Computed values

amorphous indium gallium zinc oxide with an atomic ratio of In:Ga:Zn = 2:3:1, In atom (neighbours O at 2.09, 2.11, 2.13 and 2.36 Å; nearest metal Ga at 3.09 Å; 1.88 Å from the defect) at an O vacancy (charge +1; the missing O was bonded to 1 In and 2 Ga; nearest metals Ga at 1.8 Å, In at 1.9 Å, Ga at 2.8 Å, Ga at 3.2 Å and Ga at 3.6 Å) | r²SCAN (remark: not checked against measurements; a learned potential made the glass; this method's Ga and In couplings were 30 to 70% too small in two measured radicals; the isotropic part lacks core polarization; this form is never the stable one in HSE06) | isotropic ¹¹⁵In HFCC 1919 MHz | smallest-magnitude principal value of the ¹¹⁵In hyperfine tensor 1854 MHz | intermediate-magnitude principal value of the ¹¹⁵In hyperfine tensor 1858 MHz | principal hyperfine parameter Aii of ¹¹⁵In (largest in magnitude) 2046 MHz
amorphous InGaZnO4 (cooled at 270 K/ps), In atom (neighbours O at 2.04, 2.05, 2.11, 2.20 and 2.36 Å; nearest metal Zn at 3.06 Å; 4.36 Å from the defect) at interstitial H (charge 0; as H on metal; nearest metals Zn at 1.8 Å, In at 2.1 Å, In at 2.7 Å, Ga at 3.2 Å and In at 3.5 Å) | HSE06 on r2SCAN geometries (remark: a learned potential made the glass; the structure isn't a minimum in HSE06; this method's Ga and In couplings were 30 to 70% too small in two measured radicals; the isotropic part lacks core polarization; this form is never the stable one in HSE06) | isotropic ¹¹⁵In HFCC -36.4 MHz | smallest-magnitude principal value of the ¹¹⁵In hyperfine tensor -34.5 MHz | intermediate-magnitude principal value of the ¹¹⁵In hyperfine tensor -36.8 MHz | principal hyperfine parameter Aii of ¹¹⁵In (largest in magnitude) -37.8 MHz